crystal; space group; method; undoped conductivity over relaxation time (a, 900 K) [×10¹⁸ per Ω m s]; undoped conductivity over relaxation time (c, 900 K) [×10¹⁸ per Ω m s]
SnBeAg₂S₄; I4̄; r2SCAN + SOC; 0.0018; 0.0018